Simulation summary

Formula & Symmetry & System & Functional & Result \\
\hline
tetragonal InSn$_2$Bi & P4/mmm, no. 123 & - & r2SCAN+rVV10 & wavelength of the dip in reflectivity 580 nm; reflectance at the dip 78 % \\
CsAlH4 & Pnma & - & r2SCAN meta-GGA & E_above_hull 0.0 meV atom⁻¹; cohesive energy E$_c$ 2.57 eV/atom; D$_{calc}$ 2.30 g/cm³ \\
monoclinic Ag$_5$AtF$_4$ & C2/m, no. 12 & - & r2SCAN meta-GGA & volume 17.0 A^3/atom \\
tau-boride Ta$_2$Ni$_{21}$B$_6$ & - & - & r2SCAN meta-GGA & L* 80; redness (a*) -1; colour coordinate b* 5; C* 5 \\
Ac2ScInS6 & P21/c & - & r2SCAN meta-GGA & theoretical band-gap energy 2.03 eV \\
monoclinic CaCu$_3$Sn$_2$ & C2/m, no. 12 & - & r2SCAN meta-GGA & zz component of the Ca electric-field-gradient tensor in its principal axis system -1.42 ×10²¹ V/m²; asymmetry parameter η of the Ca EFG tensor 0.28; size of the Ca NMR quadrupolar coupling C$_Q$ 1.40 MHz; maximum calcium nuclear quadrupole resonance (NQR) frequency 0.297 MHz \\
monoclinic LiAg$_2$PaS$_4$ & P2/m, no. 10 & - & r2SCAN meta-GGA & hole effective mass at 20 degrees from the crystallographic a direction 0.30 m₀; hole effective mass along the b axis 1.1 m₀; effective mass of holes at 20° to the ab-plane normal 1.1 m₀ \\
Zr3Mn2Pt & P4/mmm & - & r2SCAN meta-GGA & shear modulus 27.7 GPa; modulus of elasticity in tension 75.5 GPa; Poisson coefficient 0.36; D$_{calc}$ 8.59 g/cm³; hydrostatic bulk modulus 90.1 GPa; Ranganathan–Ostoja-Starzewski anisotropy index 1.8 \\
HfTa3C4 & Pm-3m & - & r2SCAN meta-GGA & density of states at the Fermi level 0.27 per eV per atom \\
RhP3O9 & P-1 & - & r2SCAN meta-GGA & volume 13.8 A^3/atom \\
orthorhombic IrAgZn$_6$ & Pmm2, no. 25 & - & r2SCAN meta-GGA & wavelength of the dip in reflectivity 460 nm; reflectance at the dip 49 % \\
tetragonal La$_6$ScIn & P4/mmm, no. 123 & - & r2SCAN meta-GGA & volume 33.8 A^3/atom \\
Y3Co7B2 & P63/mmc & - & r2SCAN meta-GGA & theoretical band-gap energy 0.00 eV \\
orthorhombic MgCoIr & Imma, no. 74 & - & r2SCAN meta-GGA & zz component of the Mg electric-field-gradient tensor in its principal axis system 0.94 ×10²¹ V/m²; asymmetry parameter η of the Mg EFG tensor 0.11; size of the Mg NMR quadrupolar coupling C$_Q$ 4.54 MHz; maximum magnesium nuclear quadrupole resonance (NQR) frequency 1.36 MHz; zz component of the Co electric-field-gradient tensor in its principal axis system 4.38 ×10²¹ V/m²; asymmetry parameter η of the Co EFG tensor 0.92 \\
tetragonal ordered FeTe$_{0.75}$S$_{0.25}$ & P4mm, no. 99 & - & r2SCAN+rVV10 & E_above_hull 3 meV atom⁻¹; cohesive energy E$_c$ 3.99 eV/atom; D$_{calc}$ 5.68 g/cm³; formation energy E$_f$ calculated with spin–orbit coupling (SOC) -0.200 eV/atom \\
Ca4Pt2Au & R-3m & - & r2SCAN meta-GGA & DOS at E$_F$ with SOC 0.42 per eV per atom \\
rhombohedral Li$_8$TaNb$_7$O$_{24}$ & R3, no. 146 & - & r2SCAN meta-GGA & electron effective mass m$_n$* (density of states) 8.2 m₀; effective conduction band density of states (300 K) 5.9e+20 cm^-3; gap to the next-higher conduction band 0.00 eV; hole effective mass 4.9 m₀; valence band DOS mass 7.5 m₀; effective density of states in the valence band at 300 K 5.1e+20 cm^-3 \\
orthorhombic Fe$_5$NiPt$_2$ & Pbam, no. 55 & - & r2SCAN meta-GGA & volume 12.9 A^3/atom \\
monoclinic RuHBr$_4$ & C2/c, no. 15 & - & r2SCAN+rVV10 & E_above_hull 46 meV atom⁻¹; cohesive energy E$_c$ 2.81 eV/atom; D$_{calc}$ 4.23 g/cm³ \\
CoPtCrO6 & C2/c & - & r2SCAN+U & formation energy -1.15 eV/atom \\
tetragonal PrIrP & I4$_1$md, no. 109 & Mössbauer signal from 193Ir nuclei & r2SCAN meta-GGA & isomeric shift of iridium referred to Ir metal 0.56 mm/s \\
tetragonal Rb$_2$CuMnBr$_6$ & I4/mmm, no. 139 & - & HSE06 hybrid DFT & theoretical lowest direct bandgap 1.15 eV \\
rhombohedral Y$_7$CoI$_{12}$ & R-3, no. 148 & - & r2SCAN+rVV10 & E_above_hull 0.0 meV atom⁻¹; cohesive energy E$_c$ 4.05 eV/atom; D$_{calc}$ 5.04 g/cm³; formation energy E$_f$ calculated with spin–orbit coupling (SOC) -1.391 eV/atom \\
monoclinic RuSi & C2/m, no. 12 & - & r2SCAN meta-GGA & avg. Bader charge (Ru) -0.70 e; avg. Bader charge (Si) 0.70 e \\